| Compound | Space group | Functional | Computed E_g^dir (G0W0+SOC) [eV] | Computed difference between the direct and fundamental band gaps (G0W0+SOC) [eV] |
|---|---|---|---|---|
| orthorhombic barium zincate (BaZnO2) | Cmcm | G₀W₀@r²SCAN (with r²SCAN's spin-orbit coupling added) | 3.29 | 0.15 |
| monoclinic Tl2BiF7 | Cm | G₀W₀@r²SCAN (with r²SCAN's spin-orbit coupling added) | 5.60 | 0.24 |
| orthorhombic ZrSnS3 | Pnma | G₀W₀@r²SCAN (with r²SCAN's spin-orbit coupling added) | 1.80 | 0.00 |
| TlSeH | P21/m | G₀W₀@r²SCAN (with r²SCAN's spin-orbit coupling added) | 1.82 | 0.12 |
| rhombohedral sodium niobium oxide (NaNbO3) | R3c | G₀W₀@r²SCAN (with r²SCAN's spin-orbit coupling added) | 4.59 | 0.00 |
| orthorhombic KIBr2Cl2 | Fmmm | G₀W₀@r²SCAN (with r²SCAN's spin-orbit coupling added) | 3.16 | 0.05 |
| tetragonal PbBiAuF8 | I-4 | G₀W₀@r²SCAN (with r²SCAN's spin-orbit coupling added) | 4.95 | 0.00 |
| LiSbSe2 | P-3m1 | G₀W₀@r²SCAN (with r²SCAN's spin-orbit coupling added) | 1.09 | 0.02 |
| trigonal BaGaSiH | P3m1 | G₀W₀@r²SCAN (with r²SCAN's spin-orbit coupling added) | 1.59 | 0.52 |
| rhombohedral cesium iodate (CsIO3) | R3m | G₀W₀@r²SCAN (with r²SCAN's spin-orbit coupling added) | 5.02 | 0.00 |
| double perovskite Sr2ScSbO6 | P21/c | G₀W₀@r²SCAN (with r²SCAN's spin-orbit coupling added) | 6.57 | 0.00 |
| BaHgSe2 | Cmc21 | G₀W₀@r²SCAN (with r²SCAN's spin-orbit coupling added) | 1.78 | 0.00 |
| cubic rubidium fluorosilicate (Rb2SiF6) | Fm-3m | G₀W₀@r²SCAN (with r²SCAN's spin-orbit coupling added) | 12.66 | 0.00 |
| perovskite BaZrS3 | Pnma | G₀W₀@r²SCAN (with r²SCAN's spin-orbit coupling added) | 2.07 | 0.00 |
| orthorhombic lithium hydrogen sulfide (LiSH) | Ama2 | G₀W₀@r²SCAN | 6.27 | 0.00 |
| PbSnCl4 | P2/m | G₀W₀@r²SCAN (with r²SCAN's spin-orbit coupling added) | 4.05 | 0.39 |
| CdGa2Ge2Te2Br2 | P-3m1 | G₀W₀@r²SCAN (with r²SCAN's spin-orbit coupling added) | 1.34 | 0.00 |
| tetragonal NbVO5 | P4 | G₀W₀@r²SCAN (with r²SCAN's spin-orbit coupling added) | 3.54 | 0.00 |
| LiNbO3-type magnesium metatitanate | R3c | G₀W₀@r²SCAN | 5.86 | 0.18 |
| BaCdSbH | P-3m1 | G₀W₀@r²SCAN (with r²SCAN's spin-orbit coupling added) | 1.26 | 0.00 |
| alpha-beryllium bromide | - | G₀W₀@r²SCAN (with r²SCAN's spin-orbit coupling added) | 8.01 | 0.00 |
| orthorhombic RbMgPSe4 | I222 | G₀W₀@r²SCAN (with r²SCAN's spin-orbit coupling added) | 3.74 | 0.00 |
| Ge3Si2H2I2 | P-3m1 | G₀W₀@r²SCAN (with r²SCAN's spin-orbit coupling added) | 2.01 | 0.00 |
| anti-Ruddlesden-Popper Ca4Sb2O | - | G₀W₀@r²SCAN (with r²SCAN's spin-orbit coupling added) | 2.20 | 0.24 |
| monoclinic CsLi(N3)2 | P21/m | G₀W₀@r²SCAN (with r²SCAN's spin-orbit coupling added) | 7.60 | 0.00 |
| elpasolite Rb2NaBiF6 | - | G₀W₀@r²SCAN (with r²SCAN's spin-orbit coupling added) | 7.70 | 0.13 |
| tetragonal Ba2InO3Br | P4/nmm | G₀W₀@r²SCAN (with r²SCAN's spin-orbit coupling added) | 4.34 | 0.57 |
| monoclinic SnICl | P21/m | G₀W₀@r²SCAN (with r²SCAN's spin-orbit coupling added) | 3.59 | 0.05 |
| rhombohedral YAgO2 | R-3m | G₀W₀@r²SCAN (with r²SCAN's spin-orbit coupling added) | 4.60 | 0.34 |
| monoclinic GaSb(PO4)2 | C2 | G₀W₀@r²SCAN (with r²SCAN's spin-orbit coupling added) | 7.06 | 0.03 |
| rhombohedral rubidium iodate (RbIO3) | R3m | G₀W₀@r²SCAN (with r²SCAN's spin-orbit coupling added) | 4.89 | 0.00 |
| tetragonal MgCdSn2P4 | I-4 | G₀W₀@r²SCAN (with r²SCAN's spin-orbit coupling added) | 1.78 | 0.00 |